Simulation summary

| crystal | space group | method | energy of formation [eV/atom] |
|---|---|---|---|
| monoclinic YInF4 | C2/c | DFT (r2SCAN) | -3.52 |
| rhombohedral Fe2Ni2Tl | R-3m | hybrid DFT (HSE06) | 0.11 |